Calculated properties

tetragonal BeMg$_{4}$S$_{5}$ in I-4m2, tetragonal by B1WC => theoretical VBM–CBM gap 4.5 eV
orthorhombic BaYAgS$_{2}$Se in Cmcm, orthorhombic by HSEsol => theoretical VBM–CBM gap 2.3 eV
tetragonal La$_{2}$AlTe in P4/mmm, tetragonal by HSE06 => theoretical VBM–CBM gap 0.0 eV
tetragonal Ba$_{2}$GeO$_{4}$ in I4/mmm, tetragonal by HSE06 => theoretical VBM–CBM gap 4.2 eV